boron antimonide [No. 194] was studied in MACE-MPA-0 (machine-learned potential) (remark: doubtful: it includes the strain energy of another functional's geometry), where its E_form equals 0.7 eV atom⁻¹. TlNbS₃ [No. 62] was studied in DFT-r2SCAN, where its E_form equals -0.9 eV atom⁻¹.